First-principles data

In the lab, InS (β, orthorhombic) shows a smallest direct gap of 2.58 eV. Calculations on hexagonal InS in P6_3/mmc, #194 (initial structure: P63/mmc) with HSE06@PBE yield a calculated smallest direct gap of 1.553 eV.